| Formula | Space group | Theory | E_form [eV atom⁻¹] |
|---|---|---|---|
| rhombohedral LuAlO3 | R32, no. 155 | MS1 | -3.25 |
| rhombohedral RbCrS2 | R3m, no. 160 | DFT-PBEsol | -0.91 |